Calculated properties

Within r2SCAN+D3(BJ), the (100) surface plane of tetraberyllium boride (Be4B) (P4/nmm) (film 8.3 angstroms in thickness) is found to have a density of electronic states g(E) within roughly 0.2 eV on either side of the Fermi level of 0.167 states/eV per atom.
The (110) surface of TiTaMoAl (P4mm) (4.6 Å film) was studied in r2SCAN, where its density of electronic states g(E) within roughly 0.2 eV on either side of the Fermi level equals 1.026 states/eV per atom.
Within r2SCAN-L, the Ru2RhCoAl4 (11-20) surface (R3m) (film 10.4 angstroms in thickness) is found to have a density of electronic states g(E) within roughly 0.2 eV on either side of the Fermi level of 0.584 states/eV per atom.
Within vdW-DF-cx, the Mg4NiAu2 (10-10) surface (R-3m) (film 5.2 angstroms in thickness) is found to have a density of electronic states g(E) within roughly 0.2 eV on either side of the Fermi level of 0.464 states/eV per atom.
Within vdW-DF-cx, the Ru4Ni (001) surface (Immm) (film 13.1 angstroms in thickness) is found to have a density of electronic states g(E) within roughly 0.2 eV on either side of the Fermi level of 1.146 states/eV per atom.
Within HSE06, the (10-10) surface of Zr2V3Ir (P63/mmc) (13.3 Å film) is found to have a density of electronic states g(E) within roughly 0.2 eV on either side of the Fermi level of 0.765 states/eV per atom.
Within HSE06, the Hf5In3 (110) surface (P4/mmm) (film 4.3 angstroms in thickness) (remark: doubtful) is found to have a density of electronic states g(E) within roughly 0.2 eV on either side of the Fermi level of 0.851 states/eV per atom.
Within HSE06, the TaAu2Cu (110) surface (P4/mmm) (film 6.2 angstroms in thickness) is found to have a density of electronic states g(E) within roughly 0.2 eV on either side of the Fermi level of 0.461 states/eV per atom.
Within LDA, a sheet of ZrVSnSe6 (Cm) (1 layer) is found to have a density of electronic states g(E) within roughly 0.2 eV on either side of the Fermi level of 0.544 states/eV per atom and a maximum spin magnetic moment on a single atom of 1.006 Bohr magnetons.
the NbAu4 (110) surface (I4/m) (film 13.5 angstroms in thickness) was studied in r2SCAN, where its density of electronic states g(E) within roughly 0.2 eV on either side of the Fermi level equals 0.564 states/eV per atom.
Within r2SCAN+rVV10, RuPdZnGa (F-43m) is found to have a density of electronic states g(E) within roughly 0.2 eV on either side of the Fermi level of 0.325 states/eV per atom and a mean magnitude of the group velocity on the Fermi surface of 6.628 10⁵ m/s.
the V3W2Mo3 (100) surface (Immm) (film 4.6 angstroms in thickness) was studied in vdW-DF3-opt2, where its density of electronic states g(E) within roughly 0.2 eV on either side of the Fermi level equals 1.279 states/eV per atom.
The (100) surface of Mg3WRh4 (I4/mmm) (8.7 Å film) was studied in HSE06, where its density of electronic states g(E) within roughly 0.2 eV on either side of the Fermi level equals 0.348 states/eV per atom.
the LaYAu4 (101) surface (P4/mmm) (film 10.4 angstroms in thickness) was studied in r2SCAN+rVV10, where its density of electronic states g(E) within roughly 0.2 eV on either side of the Fermi level equals 0.482 states/eV per atom.
Within HISS, the V3Ag2 (110) surface (I4/mmm) (film 4.2 angstroms in thickness) is found to have a density of electronic states g(E) within roughly 0.2 eV on either side of the Fermi level of 0.553 states/eV per atom.
Within r2SCAN+rVV10, YPd2Si (P63/mmc) is found to have a density of electronic states g(E) within roughly 0.2 eV on either side of the Fermi level of 0.425 states/eV per atom.
TaIr2Cu (I4/mmm) was studied in mBEEF, where its density of electronic states g(E) within roughly 0.2 eV on either side of the Fermi level equals 0.520 states/eV per atom and its mean magnitude of the group velocity on the Fermi surface equals 5.341 10⁵ m/s.
Ag2CuSbSe4 (I-42m) was studied in r2SCAN+SOC, where its density of electronic states g(E) within roughly 0.2 eV on either side of the Fermi level equals 0.162 states/eV per atom.
Within r2SCAN, the InSn3Bi (100) surface (P21/m) (film 7.7 angstroms in thickness) (remark: doubtful) is found to have a density of electronic states g(E) within roughly 0.2 eV on either side of the Fermi level of 0.489 states/eV per atom.
The (110) surface of CoPt3 (Pmmm) (8.8 Å film) was studied in HSE06, where its density of electronic states g(E) within roughly 0.2 eV on either side of the Fermi level equals 0.427 states/eV per atom, its spin polarization near the Fermi level equals -9.52 % and its maximum spin magnetic moment on a single atom equals 2.549 Bohr magnetons.
Within HSE06, the (11-20) surface of La2CoSi (R3m) (6.1 Å film) is found to have a density of electronic states g(E) within roughly 0.2 eV on either side of the Fermi level of 0.717 states/eV per atom.
the Ba2SrAg (11-20) surface (R3m) (film 6.8 angstroms in thickness) was studied in HISS, where its density of electronic states g(E) within roughly 0.2 eV on either side of the Fermi level equals 1.146 states/eV per atom.
Within optPBE-vdW, the Ni4Au2Sn7 (100) surface (C2/m) (film 13.2 angstroms in thickness) is found to have a density of electronic states g(E) within roughly 0.2 eV on either side of the Fermi level of 0.470 states/eV per atom.
Within PBEsol, the Sc6GeS5 (010) surface (C2/m) (film 5.5 angstroms in thickness) is found to have a density of electronic states g(E) within roughly 0.2 eV on either side of the Fermi level of 0.398 states/eV per atom.
Within r2SCAN, the Y5Pd4In (110) surface (P4/mmm) (film 7.4 angstroms in thickness) (remark: doubtful) is found to have a density of electronic states g(E) within roughly 0.2 eV on either side of the Fermi level of 0.603 states/eV per atom.
the La8AuZn2 (010) surface (C2/m) (film 7.8 angstroms in thickness) was studied in PBEsol, where its density of electronic states g(E) within roughly 0.2 eV on either side of the Fermi level equals 1.435 states/eV per atom.
Ti2TaAl3 (Cmmm) was studied in HSE06, where its density of electronic states g(E) within roughly 0.2 eV on either side of the Fermi level equals 0.483 states/eV per atom.
Within r2SCAN, TaRu2In (Fm-3m) is found to have a density of electronic states g(E) within roughly 0.2 eV on either side of the Fermi level of 0.130 states/eV per atom.
Within PBEsol, a (0001) film of NbNi3 (about 13 Å thick, with Ta for the outermost Nb) is found to have a density of electronic states g(E) within roughly 0.2 eV on either side of the Fermi level of 0.498 states/eV per atom.
Within HSE12s, the V5Cr3 (110) surface (P4/mmm) (film 6.1 angstroms in thickness) is found to have a density of electronic states g(E) within roughly 0.2 eV on either side of the Fermi level of 0.801 states/eV per atom.
Within PBEsol, the Zr4RuRh (101) surface (P4/mmm) (film 12.5 angstroms in thickness) is found to have a density of electronic states g(E) within roughly 0.2 eV on either side of the Fermi level of 0.852 states/eV per atom.
SnGe3 (R-3) was studied in LDA, where its density of electronic states g(E) within roughly 0.2 eV on either side of the Fermi level equals 0.224 states/eV per atom.